Calculated properties

* CaHOAt [C2/m]: TM (remark: doubtful: it includes the strain energy of another functional's geometry) ΔH_f -1.83 eV/atom
* HfTi2MoN4 [P-3m1], neutral Hf-on-Ti antisite defect, 32-atom host supercell: rev-vdW-DF2 electronic DOS in a window of about ±0.4 eV centered on the Fermi energy 0.469 states/eV per atom
* Mg4Pt3(0001) surface [R-3m], t_film = 21.2 Å: PET-OMAD-S (machine-learned potential) surface formation energy 0.93 J/m^2
* InAl4P4Sb [R3m]: r²SCANh calculated largest gap near E_F 1.062 eV, calculated energy of the lowest unoccupied state relative to the highest occupied state 1.062 eV
* InGaAl3N5 [Imm2]: HSE06 unit-cell edge length a 3.189 Å, lattice parameter b 3.189 Å, unit cell dimension c 22.59 Å
* Sr2IrNiO6(1 0 0) surface [I4/m], t_film = 10.9 Å: r²SCAN+rVV10 electron affinity (EA) 4.92 eV
* In2AlAs3 [Pm], Sn at the Al position (site 1 of 2), 1 of 4 replaced: r2SCAN unit-cell edge length a 7.342 Å, lattice parameter b 4.283 Å, unit cell dimension c 10.39 Å, average distance from the dopant site to its 4 nearest neighbors 2.687 Å, relative change in volume per atom 2.988 %
* ZnTiN2 (zinc titanium nitride) [Pna21], (0 1 0) face, t_film = 16.2 Å: LDA VBM depth below vacuum 4.78 eV
* Zr2Pt2Ga [C2/c], (100) surface, 13.3 Å film: r2SCAN surface formation energy 1.95 J/m^2
* BaNiGa2(10-10) surface [R-3m], t_film = 6.0 Å: r2SCAN vacuum work function 3.16 eV
* SnGe5 [Pmm2]: r²SCAN-L electronic DOS in a window of about ±0.4 eV centered on the Fermi energy 0.045 states/eV per atom
* MgAg6Al [P-6m2], neutral Ag vacancy (site 1 of 2), 24-atom host supercell, chemical potentials taken from the elemental phases: PET-OMat-S (machine-learned potential) formation energy E_f 0.72 eV
* Hf2TiV2Se10 [P-3m1], neutral Li interstitial, 45-atom host supercell: PBEsol+DMFT largest paramagnetic-state d-shell local moment at long times 1.213 Bohr magnetons, maximum short-time (τ = 0) d-shell moment 2.095 Bohr magnetons
* Sn7Ge3Si4 [Cm]: MS2 electronic DOS in a window of about ±0.4 eV centered on the Fermi energy 0.146 states/eV per atom
* CaNi4AsP2 [P4/mmm], S at the P position, 1 of 8 replaced: HSE06 energy of substitution 0.19 eV
* SrCaMg8Ge6 [I4/mmm]: PBEsol electronic DOS in a window of about ±0.4 eV centered on the Fermi energy 0.215 states/eV per atom, G_Hill 34.51 GPa, E_Hill 84.63 GPa, max. Γ phonon freq. (computed cell) 295.2 cm⁻¹, mixing energy relative to SrMg4Ge3 and CaMg4Ge3 in the P4/mmm structure 1.046 meV/atom, Poisson's ratio (Hill) 0.226